{"formula": "Ir(111), with a quarter layer of O in fcc hollows (2×2)", "case": "C atom (bonded to 2 H, N and C; C-N 1.39 Å, C-C 1.51 Å) of intact adsorbed SiH3(NEt2), coverage 0.98 per nm²", "xc": "r²SCAN+rVV10", "remark": "at best metastable, as a reacted form is lower", "minimum C–H bond length [Å]": 1.09, "length of the longest carbon–hydrogen bond [Å]": 1.26, "height relative to the topmost heavy atom of the surface before adsorption [Å]": 1.8}
{"formula": "β-Si3N4 (0001) facet functionalized with OH at 6.0/nm² and NH at 6.0/nm²", "case": "C atom (in C12H33HfN4; bonded to 3 H and N; C-N 1.45 Å; one of 3 alike) of reacted Hf(NEtMe)4 (turned into C12H33HfN4 (with H from the slab, on O)), θ = 0.67 nm⁻²", "xc": "r²SCAN+rVV10", "remark": "the surface is metastable, as it has a lower form; other products may be lower", "minimum C–H bond length [Å]": 1.09, "length of the longest carbon–hydrogen bond [Å]": 1.10, "height relative to the topmost heavy atom of the surface before adsorption [Å]": 5.1}
{"formula": "In2O3(111) (bixbyite, hydroxylated, bridging OH: 3.4 nm⁻²)", "case": "C atom (in C4H13N2OSn; bonded to 3 H and N; one of 4 alike) of the adsorbed product of the step O-Sn(NMe2)3* + H2O → O-Sn(NMe2)2(OH)* + HNMe2 (earlier: Sn(NMe2)4 binds at O-H and loses NMe2 as HNMe2), θ = 0.56 nm⁻²", "xc": "r²SCAN+rVV10", "remark": "the product may have lower forms", "minimum C–H bond length [Å]": 1.09, "length of the longest carbon–hydrogen bond [Å]": 1.10, "d(C–N) [Å]": 1.47, "height relative to the topmost heavy atom of the surface before adsorption [Å]": 2.0}
{"formula": "clean α-Al2O3(0001) slab", "case": "C atom (bonded to 3 H and N; C-N 1.45 Å; one of 8 alike) of intact adsorbed Ta(NMe2)5, θ = 0.73 nm⁻²", "xc": "r²SCAN+rVV10", "remark": "partly dissociated, with a bond stretched by over 18%; at best metastable, as a reacted form is lower", "minimum C–H bond length [Å]": 1.10, "length of the longest carbon–hydrogen bond [Å]": 1.11, "height relative to the topmost heavy atom of the surface before adsorption [Å]": 2.5}
{"formula": "hydroxylated monoclinic HfO2(001), with 7.6 bridging OH per nm²", "case": "C atom (in C8H24N4Ta; bonded to 3 H and N; one of 8 alike) of the adsorbed product of the step O-H* + Ta(NMe2)5 → O-Ta(NMe2)4* + HNMe2, coverage 0.95 per nm²", "xc": "r²SCAN+rVV10", "remark": "the product may have lower forms", "minimum C–H bond length [Å]": 1.09, "length of the longest carbon–hydrogen bond [Å]": 1.10, "d(C–N) [Å]": 1.45, "height relative to the topmost heavy atom of the surface before adsorption [Å]": 4.4}